DFT results

compound	system	theory	closest approach of the molecule's Cl to any surface Pt atom [Å]	closest approach of the molecule's Mo to any surface Pt atom [Å]	precursor Mo height relative to the top of the undisturbed layer (highest heavy atom) [Å]	total Bader charge of the adsorbed molecule [e]
clean Pt(111)	MoCl5 adsorbed on a full inhibitor layer of bis(dimethylamino)dimethylsilane (bound by SiMe2(NMe2)2 → SiC6H17N2* + ½ H2; 1.2 per nm²), less one molecule per cell,, supercell area of 1.67 nm²	r2SCAN+rVV10	2.39	2.52	-2.6	-0.56